Computed values

optB88-vdW predicts that SnGe2Sb6S3Te9 (Cm) has a calculated gap between filled and empty levels of 0.147 eV.
HSE06@PBE predicts that HgZnS2 (R3m) has a calculated smallest direct gap of 1.275 eV.